Simulation summary

an N dangling bond (backed by two Si) with Se in place of the N near the interface of SiO2 on Si3N4, 4.4 Å into the amorphous Si3N4 from interface 1; DFT (r2SCAN) (remark: one site in one model; not checked against measurements); passivation reaction energy (negative if exothermic) exchanging atoms with trigonal Se and N2 molecules (Fermi level at mid-gap of amorphous Si3N4) 0.33 eV